Simulation summary

crystal; space group; case; functional; remark; result
PdF2-type NiF2; Pa-3; temperature: 300, mass of: F, mass: 58.7; Boltzmann equation in r2SCAN, with F's mass set to 58.7; without scattering by spins; "phonon thermal conductivity along the b axis at T = 300 K from r²SCAN Boltzmann transport calculations with the mass of one atomic species modified 8.57 W/m-K; κ_L along c at 300 K (r2SCAN BTE, mass of one atomic species changed) 8.57 W/m-K"
pyrochlore Gd2Ge2O7; -; temperature: 300, mass of: Gd, mass: 45.0; Boltzmann equation in r2SCAN, with Gd's mass set to 45; without scattering by spins; "phonon thermal conductivity along the b axis at T = 300 K from r²SCAN Boltzmann transport calculations with the mass of one atomic species modified 7.63 W/m-K; κ_L along c at 300 K (r2SCAN BTE, mass of one atomic species changed) 7.63 W/m-K"
Bi1 Ni1 O21 Pb6 Si6 Tl1; R3c; temperature: 300, mass of: Tl, mass: 39.0; Boltzmann equation in r2SCAN, with Tl's mass set to 39; without scattering by spins; "phonon thermal conductivity along the b axis at T = 300 K from r²SCAN Boltzmann transport calculations with the mass of one atomic species modified 0.60 W/m-K; κ_L along c at 300 K (r2SCAN BTE, mass of one atomic species changed) 0.91 W/m-K"
magnesium hafnium vanadium oxide Mg6HfV2O10; P21/m; temperature: 300, mass of: Hf, mass: 48.6; Boltzmann equation in r2SCAN, with Hf's mass set to 48.6; without scattering by spins; "phonon thermal conductivity along the b axis at T = 300 K from r²SCAN Boltzmann transport calculations with the mass of one atomic species modified 16.22 W/m-K; κ_L along c at 300 K (r2SCAN BTE, mass of one atomic species changed) 4.71 W/m-K"
Zn3CoS4; I-42m; temperature: 300, mass of: S, mass: 40.0; Boltzmann equation in r2SCAN, with S's mass set to 40; without scattering by spins; "phonon thermal conductivity along the b axis at T = 300 K from r²SCAN Boltzmann transport calculations with the mass of one atomic species modified 36.13 W/m-K; κ_L along c at 300 K (r2SCAN BTE, mass of one atomic species changed) 35.26 W/m-K"
calcium mercury silicide CaHgSi; F-43m; temperature: 300, mass of: Hg, mass: 112.4; Boltzmann equation in r2SCAN+rVV10, with Hg's mass set to 112.4; without scattering by electrons; "phonon thermal conductivity along the b axis at T = 300 K from r²SCAN Boltzmann transport calculations with the mass of one atomic species modified 1.50 W/m-K; κ_L along c at 300 K (r2SCAN BTE, mass of one atomic species changed) 1.50 W/m-K"
LaMnSbO; P4/nmm; temperature: 300, mass of: Sb, mass: 74.9; Boltzmann equation in r2SCAN, with Sb's mass set to 74.9; without scattering by spins; "phonon thermal conductivity along the b axis at T = 300 K from r²SCAN Boltzmann transport calculations with the mass of one atomic species modified 8.50 W/m-K; κ_L along c at 300 K (r2SCAN BTE, mass of one atomic species changed) 4.04 W/m-K"
magnesium vanadium sulfide MgVS2; R-3m; temperature: 300, grain: 20, mass of: V, mass: 24.3; Boltzmann equation in r2SCAN+rVV10, with V's mass set to 24.3; without scattering by spins; "phonon thermal conductivity along the b axis at T = 300 K from r²SCAN Boltzmann transport calculations with the mass of one atomic species modified 19.61 W/m-K; κ_L along c at 300 K (r2SCAN BTE, mass of one atomic species changed) 18.19 W/m-K; direction-averaged κ_L (20 nm grains, 300 K, r²SCAN phonon BTE, one element's mass changed) 9.65 W/m-K"
cerium tantalum sulfide CeTa3S6; P6322; temperature: 300, mass of: S, mass: 79.0; Boltzmann equation in r2SCAN, with S's mass set to 79; without scattering by spins; "phonon thermal conductivity along the b axis at T = 300 K from r²SCAN Boltzmann transport calculations with the mass of one atomic species modified 8.71 W/m-K; κ_L along c at 300 K (r2SCAN BTE, mass of one atomic species changed) 3.13 W/m-K"